At the optB88-vdW//r²SCAN+rVV10 level, the reaction Hf(NMe2)4 → HfC8H24N4(H)* (in which the surface's O-H bond parts, with what it took from the surface in brackets; Hf(NMe2)4 = tetrakis(dimethylamido)hafnium) at a full inhibitor layer of phenylphosphonic acid (bound by PhPO3H2 + OH* → PC6H5O3* + H* + H2O; 3.3 per nm²), less one molecule per cell, on amorphous HfO<sub>2</sub> with 6.7 OH/nm² (in-plane cell area 1.19 nm²) (remark: not checked against measurements; one patch of a glass that a learned potential made; the top may be a constrained point on the way into the layer) shows a transition-state energy referenced to the reactants at infinite separation of -0.81 eV.

At the rev-vdW-DF2//r²SCAN+rVV10 level, the reaction [C4H9S]* + HfCp2Cl2 → Cl* + [C4H9S]Hf(C5H5)2Cl (HfCp2Cl2 = dichlorobis(cyclopentadienyl)hafnium) at a full inhibitor layer of butanethiol (bound by BuSH → C4H9S* + ½ H2; 6.1 per nm²), less one molecule per cell, on bare W(110) (1.48 nm² cell) (remark: not checked against measurements; from a constrained structure, not a true saddle; the reference layer relaxed to a lower form) shows a transition-state energy referenced to the reactants at infinite separation of 4.58 eV and an activation barrier from the adsorbed state of 5.13 eV.